First-principles data

a w-ZnO(0001) parallel-plate capacitor (RhAl(110) plates, shorted, V = 0) (8 cation planes thick, CsCl-type RhAl strained to fit the film, abrupt single-domain model, at the interface that the polarization points toward) was studied in r²SCAN+rVV10 (remark: not checked against measurements; the electrode is strained by up to 6.0%), where its areal density of Zn(film)–Rh(electrode) contacts equals 11.1 per nm², its shortest Zn(film)–Rh(electrode) distance equals 2.55 Å, its mean separation of film Zn and electrode Rh atoms in contact across the interface equals 2.71 Å, its areal density of Zn(film)–Al(electrode) contacts equals 8.9 per nm², its shortest Zn(film)–Al(electrode) distance equals 2.78 Å and its mean separation of film Zn and electrode Al atoms in contact across the interface equals 2.82 Å.